We ran DFT-PBEsol on a neutral B-on-Ni antisite in Ni2B (I4/mcm) (24-atom cell) and found that its average outward breathing displacement of the defect's nearest neighbours is -0.028 Å and its maximum host-atom displacement is 0.267 Å. When neutral Vac_Zn (site 2 of 2) in HgZn2S3 (No. 186) (36-atom cell) is calculated with DFT-PBE, the average outward breathing displacement of the defect's nearest neighbours is -0.021 Å and the maximum host-atom displacement is 0.215 Å. We ran DFT-PBE on a neutral Al vacancy (next to 2 Co and 6 Ni) in CoNi2Al3 (Cmmm) (24-atom cell) and found that its average outward breathing displacement of the defect's nearest neighbours is -0.017 Å and its maximum host-atom displacement is 0.037 Å. We ran DFT-PBEsol on neutral Vac_Ga in InGaAlAs3 (No. 44) (30-atom cell) and found that its average outward breathing displacement of the defect's nearest neighbours is -0.289 Å and its maximum host-atom displacement is 0.372 Å. We ran DFT-PBE on neutral Vac_H (site 1 of 2) in NaH6TeO6F (No. 146) (30-atom cell) and found that its average outward breathing displacement of the defect's nearest neighbours is 0.177 Å and its maximum host-atom displacement is 0.177 Å. We ran DFT (r2SCAN) on a neutral Sn vacancy (next to 4 Al, 1 Ga and 4 Mn) in Mn2GaAlSn2 (P4mm) (24-atom cell) and found that its average outward breathing displacement of the defect's nearest neighbours is -0.043 Å and its maximum host-atom displacement is 0.101 Å. When neutral Vac_Cl in cubic Cs2AgInCl6 (30-atom cell) is calculated with DFT-PBEsol, the average outward breathing displacement of the defect's nearest neighbours is 0.126 Å and the maximum host-atom displacement is 0.165 Å. When neutral Vac_Ge (site 2 of 5) in Si2Ge5C (No. 156) (32-atom cell) is calculated with DFT-PBEsol, the average outward breathing displacement of the defect's nearest neighbours is -0.454 Å and the maximum host-atom displacement is 0.486 Å. We ran DFT-PBEsol on neutral Y_Sc in YSc2Ga2N5 (No. 166) (30-atom cell) and found that its average outward breathing displacement of the defect's nearest neighbours is 0.079 Å and its maximum host-atom displacement is 0.097 Å. We ran PBE+D3(BJ) on neutral S_Sn in HfSnS2Se2 (No. 10) (24-atom cell) and found that its average outward breathing displacement of the defect's nearest neighbours is -0.086 Å and its maximum host-atom displacement is 0.206 Å. We ran DFT-PBEsol on a neutral S-on-C antisite in Ga2CS (R3m) (28-atom cell) and found that its average outward breathing displacement of the defect's nearest neighbours is 0.356 Å and its maximum host-atom displacement is 0.398 Å. When neutral Zn_Cd in CdZnO2 (No. 123) (32-atom cell) is calculated with DFT-PBEsol, the average outward breathing displacement of the defect's nearest neighbours is -0.110 Å and the maximum host-atom displacement is 0.116 Å. We ran DFT-PBE on neutral Mg_Cd in Mg2CdZnO4 (No. 99) (32-atom cell) and found that its average outward breathing displacement of the defect's nearest neighbours is -0.119 Å and its maximum host-atom displacement is 0.135 Å. When neutral Vac_Ti in TiHfCN (No. 123) (under -1% of biaxial strain in the (001) plane (on the ordered crystal's own axes), 32-atom cell) is calculated with DFT-PBEsol, the average outward breathing displacement of the defect's nearest neighbours is 0.106 Å and the maximum host-atom displacement is 0.158 Å. We ran DFT-PBEsol on neutral Vac_P (site 1 of 4) in B5NP4 (No. 8) (30-atom cell) and found that its average outward breathing displacement of the defect's nearest neighbours is 0.177 Å and its maximum host-atom displacement is 0.642 Å. When a neutral Se vacancy (next to 3 Sb and 3 Sc) in ScSb3Se4Te2 (Cm) (30-atom cell) is calculated with PBE+D3(BJ), the average outward breathing displacement of the defect's nearest neighbours is 0.002 Å and the maximum host-atom displacement is 0.334 Å.